formula & case & theory & remark & adsorption energy prior to reaction (negative values indicate binding) [eV] & energy of the separated products relative to the separated reactants [eV] & reaction energy ΔE from non-interacting reactants to adsorbed products, desorption not included [eV] & desorption energy of the gas-phase product [eV] \\
\hline
Si(100)-(2×1), with one H on each dimer atom & reaction Si-H* + TaCl5 → Si-Cl* + TaHCl4 (ligand's swap with surface hydrogen), 1.18 nm² cell & HSE06-D3(BJ)//r2SCAN+rVV10 & not checked against measurements & -1.00 & 0.23 & -0.37 & 0.60 \\